r2SCAN + T-matrix and Boltzmann transport predicts that Ni at a substitutional site in diamond-cubic Ge (1 × 10²⁰ neutral defects per cubic centimeter) (remark: this method missed its lab check; rough, as its electronic state depends on the k-points) has a lattice thermal conductivity (LTC) at T = 200 K of 25.6 W/mK, a lattice thermal conductivity (LTC) at T = 400 K of 17.3 W/mK and a lattice thermal conductivity (LTC) at T = 600 K of 13.2 W/mK.

r2SCAN + T-matrix and Boltzmann transport predicts that a Fe interstitial defect in wurtzite ZnO in P6$_{3}$mc (charge state +3, 5 unpaired electrons, free-carrier scattering neglected, defect concentration 1 × 10²⁰ cm⁻³, directionally averaged) (remark: this method missed its lab check on dopants that give free carriers; the defect's scattering is probably a little low; leaves out scattering by the defect's spin or reorientation) has a lattice thermal conductivity (LTC) at T = 200 K of 26.6 W/mK, a lattice thermal conductivity (LTC) at T = 400 K of 16.3 W/mK and a lattice thermal conductivity (LTC) at T = 600 K of 11.7 W/mK.

r2SCAN + T-matrix and Boltzmann transport predicts that a Co interstitial defect in cubic BAs (defect conc. 1E20/cm3, q = +1, 2 unpaired e⁻, excl. free-carrier scattering) (remark: this method missed its lab check on dopants that give free carriers; leaves out scattering by the defect's spin or reorientation) has a lattice thermal conductivity (LTC) at T = 200 K of 214 W/mK, a lattice thermal conductivity (LTC) at T = 400 K of 124 W/mK and a lattice thermal conductivity (LTC) at T = 600 K of 95.9 W/mK.

PBEsol (partly with r2SCAN force constants) + T-matrix and Boltzmann transport predicts that a substitutional S impurity at the O site in α-Al$_{2}$O$_{3}$ (q = +4, S relaxed off-site to a vacancy–interstitial-like geometry, no electron–phonon scattering, defect density 1e20 cm⁻³, isotropic average) (remark: the same calculation in r2SCAN missed its lab check on dopants that give free carriers; the defect's scattering is probably a little low) has a lattice thermal conductivity (LTC) at T = 200 K of 34.2 W/mK, a lattice thermal conductivity (LTC) at T = 400 K of 17.6 W/mK and a lattice thermal conductivity (LTC) at T = 600 K of 12.6 W/mK.

HSE06 (partly with r2SCAN force constants) + T-matrix and Boltzmann transport predicts that a substitutional Pb impurity at the Mg site in MgO in Fm$\bar{3}$m (defect charge +2, concentration 1e20 cm⁻³, carrier-phonon scattering not included) (remark: the same calculation in r2SCAN missed its lab check on dopants that give free carriers; the defect's scattering is probably a little low) has a lattice thermal conductivity (LTC) at T = 200 K of 45.4 W/mK, a lattice thermal conductivity (LTC) at T = 400 K of 27.5 W/mK and a lattice thermal conductivity (LTC) at T = 600 K of 19.0 W/mK.